First-principles data

Task: estimate the DD-r2SCANH result for a neutral Th vacancy in Rb2CaThSe4 [P2/m] (32-atom cell).
Answer: calculated largest gap near E_F 1.778 eV, total magnetization of the cell 4 Bohr magnetons and max. atomic spin moment m_s 0.518 Bohr magnetons

Task: estimate the r2SCAN+D4 result for a neutral P vacancy in Rb3LuP2O8 [P-3m1] (42-atom cell).
Answer: calculated largest gap near E_F 3.110 eV and calculated occupied-unoccupied gap 0.861 eV

Task: estimate the DFT (PBEsol) result for BeZn3Se4 [I-42m].
Answer: calculated largest gap near E_F 1.826 eV and calculated occupied-unoccupied gap 1.826 eV

Task: estimate the HSE06 hybrid DFT result for Li5NbO5 [C2/c].
Answer: calculated largest gap near E_F 5.593 eV and calculated occupied-unoccupied gap 5.593 eV